DFT results

When In2AlAs3 (I-4m2) is calculated with PBEsol, the formation energy is -0.26 eV atom⁻¹.
When molybdenum diboride (P6₃/mmc, no. 194) is calculated with PW91, the formation energy is -0.43 eV atom⁻¹. Measurements on MoB2 (phase not stated) find a formation enthalpy of -23 kcal/mol, or -0.332 eV/atom (298 K).
When ordered Cd₀.₂Hg₀.₈Te (R3m, no. 160) is calculated with rVV10 (remark: doubtful: it includes the strain energy of another functional's geometry), the formation energy is -0.08 eV atom⁻¹.
We ran PBE+U on CoInMnO₄ (C2/c, no. 15) and found that its formation energy is -1.78 eV atom⁻¹.